crystal & space group & case & functional & local magnetic moment on Sn in the most stable configuration [Bohr magnetons] & ΔV_rel (ground state) [Å^3] & shortest Sn-Ru distance in the lowest-energy state [Å] & shortest Sn-Si distance in the lowest-energy state [Å] \\
\hline
RuSi & Pm-3m & Sn interstitial migration & r2SCAN & 0 & 33.0 & 2.64 & 2.77 \\